{"compound": "extra Cl atom at an interstitial site near the amorphous SiO2/amorphous InGaZnO4 interface", "system": "depth of 0.1 Å in amorphous InGaZnO4 from interface 2, 1 O neighbor(s) in charge state +1, 1 In and 1 Si neighbor(s) in charge state -1", "method": "HSE", "remark": "one site in one model", "spin-only total magnetic moment of the supercell, charge state 0 [μ_B]": 1, "distance from the Cl atom to its nearest bonded neighbor, In, in the 0 charge state [Å]": 2.714, "partial charge of the chlorine atom from intrinsic atomic orbitals, charge state 0 [e]": -0.06, "Hirshfeld spin on the main spin-bearing atom, Cl, q = 0 [μ_B]": 0.46}
{"compound": "near-interface V_O for SiO2 on polar 4H-SiC faces, model 3", "system": "a-SiO2, 0.8 Å from interface 1 with the Si-terminated (0001) face of 4H-SiC, 2-Si-bonded site", "method": "HSE", "remark": "one site in one model", "spin-only total magnetic moment of the supercell, charge state +1 [μ_B]": 1, "shortest Si–Si internuclear distance across the vacancy with defect charge q = +1 [Å]": 3.20, "Hirshfeld spin on the main spin-bearing atom, Si, q = +1 [μ_B]": 0.64}
{"compound": "one P atom on freestanding h-BN monolayer with a V_B defect having its 3 rim sites occupied by substitutional O", "system": "atom at the site where it lands", "method": "HSE06-D3(BJ) on r2SCAN+rVV10 geometries", "total spin magnetic moment [μ_B]": 3, "computed E_LUMO − E_HOMO at Γ (71 sheet atoms per periodic cell) [eV]": 3.79}
{"compound": "oxygen vacancy with incorporated hydrogen near the interface between amorphous La2O3 and the amorphous HfO2 beneath it", "system": "d_int = 0.5 Å (in a-HfO2, from interface #1)", "method": "HSE", "remark": "one site in one model", "spin-only total magnetic moment of the supercell, charge state 0 [μ_B]": 1, "distance from the H atom to its nearest bonded neighbor, Hf, in the 0 charge state [Å]": 2.047, "partial charge of the hydrogen atom from intrinsic atomic orbitals, charge state 0 [e]": -0.27, "Hirshfeld spin on the main spin-bearing atom, Hf, q = 0 [μ_B]": 0.40}
{"compound": "V_O + 2H defect close to the β-Ga2O3(-201)/amorphous Al2O3 interface", "system": "d_int = 3.1 Å (in a-Al2O3, from interface #1)", "method": "HSE", "remark": "one site in one model; its depth differs with its charge", "spin-only total magnetic moment of the supercell, charge state +3 [μ_B]": 1, "Hirshfeld spin on the main spin-bearing atom, H, q = +3 [μ_B]": 0.32}
{"compound": "a Si dangling bond (backed by three Si) with added OH near the interface of HfSiO4 on Si(001)", "system": "0.6 Å into the Si from interface 2, the lower (001) face of Si against HfSiO4", "method": "HSE", "remark": "one site in one model; its depth differs with its charge", "spin-only total magnetic moment of the supercell, charge state 0 [μ_B]": 0.00}
{"compound": "one B atom on free-standing 1H-MoS2 monolayer containing one O_S substitution in the upper S sublayer", "system": "TS geometry for crossing the membrane", "method": "HSE06-D3(BJ) on r2SCAN+rVV10 geometries", "remark": "bonds of the sheet break open", "total spin magnetic moment [μ_B]": 1, "computed E_LUMO − E_HOMO at Γ (81 sheet atoms per periodic cell) [eV]": 1.19}
{"compound": "single Al atom adsorbed on free-standing puckered GeS monolayer", "method": "HSE", "remark": "the same atoms are lower as another defect; such sites, shapes and spins missed their lab check", "net spin polarization N_↑ − N_↓ in the +2 charge state [μ_B]": 1, "distance from Al to the nearest S atom, charge state q = +2 [Å]": 2.34, "vertical height of Al above the outermost atomic layer of the monolayer, charge state +2 [Å]": 0.96, "Bader partial charge on the Al atom, cell charge +2 [e]": 1.53, "net spin polarization N_↑ − N_↓ in the +1 charge state [μ_B]": 0.0, "distance from Al to the nearest S atom, charge state q = +1 [Å]": 2.47}